{"compound": "Sr2HfSnO6", "space_group": "P4/mmm", "method": "HSE06@PBE", "theoretical E_gap [eV]": 4.02}